Simulation summary

Formula & Space group & Case & Method & Remark & Energy of substitution [eV] \\
\hline
ordered In$_{0.25}$Ga$_{0.25}$Al$_{0.5}$N & R3m & zinc-on-indium substitution (Zn$_\text{In}$), 1 out of 4 & PET-OMAD-S (machine-learned potential) & - & 0.18 \\
ZnAl2 & P-3m1 & Si substituting for Al (next to 12 Al), 1 in 16 & PET-OMat-S (machine-learned potential) & - & 0.33 \\
Cd5S4Se & Cm & In substituting for Cd (site 3 of 5), 1 in 15 & MACE-MPA-0+D3(BJ) (machine-learned potential) & - & 0.23 \\
Rb$_{4}$Pd$_{3}$Ni$_{3}$S$_{8}$ & C2 & aluminum-on-nickel substitution (Al$_\text{Ni}$) (site 3 of 3), 1 out of 6 & r²SCAN+rVV10 & doubtful: it includes the strain energy of another functional's geometry & -0.28 \\
Mg$_{3}$Sc & Pm$\bar{3}$m & lead-on-magnesium substitution (Pb$_\text{Mg}$), 1 out of 24 & GGA-PBEsol & - & -1.01 \\
WVO4 & P-6m2 & As substituting for O (next to 3 W), 1 in 16 & GGA-PBE & doubtful: it includes the strain energy of another functional's geometry & 4.16 \\
WC-type NbN & P$\bar{6}$m2 & sulfur-on-nitrogen substitution (S$_\text{N}$), 1 out of 18 & GGA-PBEsol & - & 2.12 \\
B$_{2}$AlAsSb$_{2}$ & P3m1 & phosphorus-on-arsenic substitution (P$_\text{As}$), 1 out of 4 & PET-OMAD-S (machine-learned potential) & - & -0.59 \\
Ta$_{3}$CN$_{2}$ & R32 & bismuth-on-tantalum substitution (Bi$_\text{Ta}$), 1 out of 12 & LDA & doubtful: it includes the strain energy of another functional's geometry & 6.14 \\
TaNb2C3 & P-3m1 & W substituting for Nb, 1 in 8 & GGA-PBE & doubtful: it includes the strain energy of another functional's geometry & 1.60 \\
ordered Ta$_{0.75}$Nb$_{0.25}$As$_{0.75}$P$_{0.25}$ & C2 & titanium-on-niobium substitution (Ti$_\text{Nb}$), 1 out of 4 & PET-OMAD-S+D3(BJ) (machine-learned potential) & - & -0.49 \\
ordered Ga$_{0.5}$Al$_{0.5}$P$_{0.5}$As$_{0.5}$ & P3m1 & silicon-on-gallium substitution (Si$_\text{Ga}$) (next to 3 As and 1 P), 1 out of 8 & r²SCAN+D3(BJ) & doubtful: it includes the strain energy of another functional's geometry & 1.62 \\